Computed values

Crystal, Space group, Case, Functional, Remark, Result
SiHI2 adsorbed on Si-terminated IrSi(011) (axes b < a < c) carrying 19.1 preadsorbed Ir per nm², -, in-plane cell area 1.57 nm², rev-vdW-DF2, this method missed its lab check on clean surfaces; the surface itself rearranges; an adsorbed state may be short-lived, "formation energy (gas-phase references: HI, SiH4, H2) -4.14 eV"
Cu(hfac)(cod)(ads) → Cu(cyclo[CH2CH2CHCHCH2CHCHCH])(hfac)(ads) + H(ads) on Al-terminated θ-CuAl2(001) bearing 1.6 CH3CH(CH2)CH3 per square nanometre, -, "1.83 nm² cell, cod: 1,5-cyclooctadiene, hfac: hexafluoroacetylacetonate", harmonic transition-state theory on optB88-vdW//rev-vdW-DF2, "the same calculation in rev-vdW-DF2 missed its lab check on clean surfaces' barriers; the surface itself rearranges; an adsorbed state may be short-lived; it may split as it lands; the layer has a lower arrangement that the search missed; may be too fast, as any rise to the separated fragments isn't counted", lg(k_fwd/s⁻¹) at 200 °C -0.4; lg(k_fwd/s⁻¹) at 300 °C 2.0; lg(k_fwd/s⁻¹) at 400 °C 3.7
unsupported 8-cation-layer (101) slab cleaved from ferroelectric o-Hf0.5Zr0.5O2 (Pca21), -, "P ∥ c, alternating Hf/Zr planes, ε_biaxial = -3%, clean", one-shot HSE06 on r2SCAN+rVV10 orbitals and geometries, not checked against measurements; includes the effect of the field from its faces' net charge; it may have no barrier to the lower form; only metastable, "surface excess energy per unit area, averaged over both sides and referenced to the equally strained crystal 1.848 J m-2; relative energy (unstrained monoclinic P21/c bulk taken as zero) 643.8 meV per cation"
amorphous In-Ga-Zn oxide (In:Ga:Zn = 1:3:6), -, "Zn atom (bonded to 4 O at 1.93 to 2.03 Å), defect-free, quenched sample 6", DFT-r2SCAN, such values missed their lab check; a learned potential made the glass, ⁶⁷Zn quadrupole coupling constant (C_Q) 26.5 MHz; η_Q 0.56
MgO, Fm-3m, "Cu on Mg's site, charge 0, spin 1/2, about D4h symmetry, nucleus: Mg with 6 O at 2.09 to 2.17 Å, 4.2 Å from the atom with the most spin, mean of 2 alike", DD-PBE0 on HSE06 geometries, -, magnesium-25 quadrupole coupling constant eQV_zz/h 3.60 MHz; net unpaired spin inside the atomic Voronoi polyhedron 0.004 electrons
Bi_2 on bare CoSi2(111) terminated by a Si-Co-Si trilayer, -, energetically preferred 3D or upright adsorption geometry, r2SCAN+rVV10, -, "shortest Bi-Bi distance in the cluster 2.68 angstrom; shortest interatomic distance to Co in the surface 2.56 angstrom; Q_Bader of the cluster 0.21 e; cluster net spin magnetic moment from Hirshfeld analysis 0.4 Bohr magnetons; cluster–support adhesion energy, E_adh (gas-phase cluster fixed in the adsorbed geometry as reference, positive for binding) 1.51 eV"
2H-aluminum nitride, -, "S_N-V_N complex, charge +1, spin 1/2, about C1 symmetry, nucleus: S with 4 Al at 2.21 to 2.27 Å, part of the defect, 2.27 Å from the atom with the most spin", PBEsol on HSE06 geometries, the isotropic part lacks core polarization, isotropic ³³S hyperfine constant 2.92 MHz; dipolar part T of the ³³S hyperfine tensor (A∥ = A_iso + 2T) 0.13 MHz
hydroxylated (0001) surface of α-Al2O3 at a bridging OH coverage of 15.3 nm⁻², -, "gain peak (mostly the bend of OH bonded to two Al and Ti; the higher in wavenumber of 2 such) in the infrared difference spectrum (after less before, reacting groups only, field normal to the surface, 20 cm-1 line width) of the step O-SiMe3* + TiCl4 → O-TiCl3* + SiMe3Cl (earlier: SiMe3(NMe2) binds at O-H and loses NMe2 as HNMe2), in-plane cell area of 1.4 nm²", r2SCAN+rVV10, not checked against measurements; the product may have lower forms, ΔI_IR gained per cell (equal-height single line) 4.1 km/mol
amorphous GaZnO_x (Ga/Zn = 1/1), -, "H atom (neighbours Zn at 1.71 Å (which has 3 O), Zn at 1.77 Å (3 O); nearest O at 2.50 and 2.92 Å) at an O vacancy holding two H (charge 0; as two H on metals; the missing O was bonded to 1 Ga and 2 Zn; nearest metals Ga at 1.8 Å, Zn at 2.0 Å, Zn at 2.1 Å, Zn at 2.8 Å and Zn at 3.7 Å)", HSE06 on r2SCAN geometries, "such values missed their lab check, which had only other elements; a learned potential made the glass", ²H NMR quadrupolar coupling parameter C_Q -0.038 MHz; η_Q 0.84
(0001) surface of β-Si3N4 with NH2 and NH coverages of 6.0 and 6.0 nm⁻², -, "Si atom (in C2H10N3Si; bonded to H and 2 N, and to N of the surface) of the adsorbed product of the step N-SiH(NMe2)2* + N2H4 → N-SiH(NMe2)(NHNH2)* + HNMe2 (earlier: SiH(NMe2)3 binds at N-H and loses NMe2 as HNMe2), at a coverage of 0.67/nm²", PBEsol ΔSCF on r2SCAN+rVV10 geometries, not checked against measurements; the product may have lower forms, shift in Si 2p3/2 binding energy relative to Si bonded to H and 3 N in SiH(NMe2)3 gas -1.05 eV
CoCl on Co/Si-terminated CoSi(100) with 13.7 preadsorbed Si atoms per nm², -, in-plane cell area 1.17 nm², r2SCAN+rVV10//rev-vdW-DF2, "the same calculation in rev-vdW-DF2 missed its lab check on clean surfaces; the surface itself rearranges; the layer rearranges into a higher form than its reference, and a lower one may exist; the energy of spin polarization is rev-vdW-DF2's; the slab's lower magnetic state isn't used", ΔΔE_ads vs. clean surface (positive = weaker binding) -0.89 eV
magnesium aluminum oxide spinel, Fd-3m, "Au_i, using elemental reference phases for the atomic chemical potentials", DFT-HSE06, a lower state may be missing; not checked against measurements, defect formation energy of the -1 charge state for E_F at the valence band edge 15.16 eV
interstitial H near the HfO2/GaN(0001) interface, -, "in GaN, 0.1 Å from interface 2 on its N face (000-1) facing HfO2, relaxed with 1 N bond(s) at charge +1 and 3 Hf bond(s) at charge -1", DFT-HSE06, "one site in one model; the H stays a proton, with its electrons on the stack's own atoms", "net spin magnetic moment in charge state 0 1 Bohr magnetons; d_min of the H atom (bond to N, q = 0) 1.025 angstrom; IAO charge of the H atom, charge state 0 0.27 e; largest Hirshfeld-projected spin on any one atom, an Hf atom, charge state 0 0.33 Bohr magnetons"
equiatomic iron-cobalt, Pm-3m, "shear plane (110), shear direction [1-11], remaining stresses zero", DFT-PBEsol, -, true stress in shear at 1.4% strain 1.01 GPa; true stress in shear at 3.5% strain 2.48 GPa; true stress in shear at 7% strain 4.81 GPa; true stress in shear at 10.5% strain 6.61 GPa; true stress in shear at 14% strain 7.63 GPa; true stress in shear at 16.2% strain 7.79 GPa
a single Ag adatom at a B step (with a triangular microfacet) of Hf(0001), -, -, RPBE, the same calculation in r2SCAN+rVV10 missed its lab check on barriers, "migration barrier on the upper terrace, by hopping 0.096 eV; E_d for hopping along the lower side of the step edge 0.315 eV; E_ex for descent of the step (from the upper edge) 0.909 eV; E_ES (exchange), descent saddle relative to terrace saddle 0.870 eV"
monoclinic zirconium oxide, P21/c, "C_O-Ti_Zr complex, charge +1, spin 1/2, on the O site with 3 Zr at a mean 2.09 Å, about C1 symmetry, nucleus: O with 1 C at 1.37 Å, 1 Ti at 2.06 Å and 2 Zr at 2.38 to 2.61 Å, 1.37 Å from the atom with the most spin", DFT-HSE06, this charge is never the stable one, local p-channel spin population (PAW-sphere projection) 0.084 electrons
a-HfO2 at a surface coverage of 6.7 OH/nm², -, "reaction O-H* + AlMe2Cl → O-AlMeCl* + CH4 (first ligand exchange), in-plane supercell area of 1.19 nm²", HSE06-D3(BJ)//r2SCAN+rVV10, r2SCAN+rVV10 missed its lab check on barriers; one patch of a glass that a learned potential made; other bonds change too, E(TS) − E(adsorbed reactants) 0.73 eV; barrier height measured from the separated reactants -1.47 eV; back-reaction barrier from the surface-bound products 2.14 eV
gaseous Sc(NH2)Br2, -, -, ωB97X-D3(BJ), -, molecular dipole moment 2.90 D
the gas-phase dissociative electron attachment e⁻ + GaMe2(hmds) → GaMe2 + hmds⁻, -, hmds: bis(trimethylsilyl)amido, ωB97M-V//ωB97X-D3(BJ), not checked against measurements, thermodynamic energy threshold E_thr at 0 K 1.54 eV
copper, Fm-3m, "adsorbed atomic I on the (100) surface, surface: vicinal (9 -1 1) (no reconstruction), step-edge direction: [011], terrace width: 11.4 Å, coverage: 1 I per 7.6 Å of step, adsorption site: step, coordination: 2 Cu (step edge) + 1 Cu (step foot)", r2SCAN+rVV10 on rescaled PBEsol geometries, not checked against measurements, relative energy ΔE with respect to the most favorable terrace site 0.08 eV
cubic CeO₂, -, "Bi-for-Ce substitution, chemical potentials referenced to the elemental phases", rev-vdW-DF2 with HSE06 band edges, not checked against measurements, defect formation energy with E_F halfway between the VBM and CBM 7.63 eV; ground-state defect charge for E_F − E_V = E_g/2 -1 e
zircon-type ZrSiO4, -, "F_O, charge 0, spin 1/2, about Cs symmetry, nucleus: Si with 4 O at 1.63 to 1.64 Å, 3.65 Å from the atom with the most spin", PBEsol on HSE06 geometries, this charge is never the stable one; the isotropic part lacks core polarization, A_iso(²⁹Si) -15.9 MHz; A_dip(²⁹Si) (A∥ = A_iso + 2A_dip) -0.41 MHz
interstitial O2 molecule in a-InGaO with In:Ga = 3:1, -, "void-adjacent site where it sits as triplet O2 in charge state 0, neither O bonded to a metal", DFT-r2SCAN, "a learned potential made the glass; not checked against measurements, and a related check on crystals missed; one site in one model", effective correlation energy U 0.08 eV
the reaction Si3H8* → SiH3SiH2* + SiH3* on Ni/Si-terminated NiSi(111) precovered with 8.6 CO per nm², -, 1.16 nm² cell, harmonic transition-state theory on optB88-vdW//rev-vdW-DF2, "the same calculation in rev-vdW-DF2 missed its lab check on clean surfaces' barriers; the surface itself rearranges; the layer rearranges into a higher form than its reference, and a lower one may exist; the barrier may be too high, as the path starts above the reactants' lowest state", "log10 of the reverse rate coefficient in s⁻¹ per surface site at 300 °C, for unit coverages of the reacting species -15.3"